Simulation summary

[DFT-PBEsol] Pt₁₂Mn₃Hf (P4/mmm, no. 123), neutral platinum vacancy (V_{Pt}) (site 2 of 5), 32-atom supercell (remark: doubtful): total magnetic moment per cell = 24.52 μ_B
[DFT (LDA)] IrRh3Cu3 (P63/m): D(E) averaged from about 0.4 eV below to about 0.4 eV above E_F = 1.042 states/eV per atom
[PET-MAD-S 1.6 (machine-learned potential)] Zr4SnC2Se (P-6m2) (remark: without LO-TO splitting): highest Γ-point phonon frequency = 538 cm^-1
[HSE12s] Ga₃Ag₂Ba (P6/mmm, no. 191): calculated band-gap energy = 0.00 eV